Computed values

At the r²SCAN level, Ge4 S2 Se3 Sn1 in R3m (remark: doubtful: it relaxed to a cell whose proportions differ from the given one's by over 8%) shows a mean atomic volume of 23.7 Å^3/atom.
According to optB88-vdW, Hg3 S7 Se1 Zn5 in P3m1 (remark: doubtful: it includes the strain energy of another functional's geometry) has a ΔEf of -0.59 eV per atom.
According to HSE, perovskite strontium ferrate(IV) (+4.5% uniaxial strain along [001]) has a lowest Γ-point phonon frequency excluding acoustic modes (imaginary reported as negative) of 114.2 cm^-1.
According to GGA-PBEsol, Ba1 Ca2 Mg1 in P4/mmm has a Debye temperature (elastic) of 185.4 K.
At the GFN1-xTB (tight binding) level, C6 Si5 Sn1 in P4̄m2 shows an incompressibility of 197 GPa.
According to PET-OMat-S (machine-learned potential), Cd3 Mg2 Se1 Te4 in R3m has a mean atomic volume of 34.3 Å^3/atom.
At the DSH+SOC level, Be1 Cd1 Se4 Zn2 in R3m shows a computed smallest valence-to-conduction band gap at the same k-point of 2.435 eV.
According to PET-OMAD-S (machine-learned potential), ordered Hg₀.₈Zn₀.₂S in I4̄m2 (+1% uniaxial strain along [100]) (remark: without LO-TO splitting) has a maximum zone-center phonon frequency (no LO-TO splitting) of 279 cm^-1.